Calculations on a Fe_Al center in Ga7AlAs8 (F-43m) (ordered alloy) with HSE yield a distance from the Fe atom to its nearest neighbour, As (charge 0) of 2.43 Å, a displacement of the Fe atom from the lattice site (charge 0) of 0.02 Å, a distance from the Fe atom to its nearest neighbour, As (charge -1) of 2.45 Å and a displacement of the Fe atom from the lattice site (charge -1) of 0.02 Å.
With HSE, we obtain for a Fe_i center in InAl3As4 (P-43m) (ordered alloy) a distance from the Fe atom to its nearest neighbour, As (charge +2) of 2.46 Å, a distance from the Fe atom to its nearest neighbour, As (charge +1) of 2.38 Å and a distance from the Fe atom to its nearest neighbour, As (charge 0) of 2.42 Å.